Calculated properties

Within transition-state theory on r2SCAN+rVV10 (no better than guessing on published processes), the initial uptake of (cyclopentadienyl)tris(dimethylamido)hafnium after the inhibitor butanal (100 Pa; a layer with a one-molecule gap in each cell wherever it stays) on pristine Ru(0001) compared to a-HfO2 with a surface OH density of 6.7 per nm² (precursor at 10 Pa) (remark: this method missed its lab check on sticking probabilities; first steps on ideal surfaces, not a film's selectivity; one patch of a glass that a learned potential made; this approach missed its lab check on selectivity; uptake on HfO2 is rough; uptake on Ru(0001) may be too high) is found to have an orders of magnitude by which uptake on Ru(0001) is faster than on HfO2 at 150 °C of -3.3, an orders of magnitude by which uptake on Ru(0001) is faster than on HfO2 at 250 °C of -4.7 and an orders of magnitude by which uptake on Ru(0001) is faster than on HfO2 at 350 °C of -5.7.